{"formula": "anatase TiO2(101) fluorinated to 5.2 terminal and 5.2 bridging F per nm²", "case": "surface Ti atom (bonded to 2 F and 4 O, and to N of the adsorbate; 1.3 Å below the adsorbate-free surface's top heavy atom) beside intact adsorbed pyridine, surface concentration Γ = 0.86 nm⁻²", "xc": "r²SCAN on r²SCAN+rVV10 geometries", "ground-state QTAIM charge of Ti [e]": 2.36}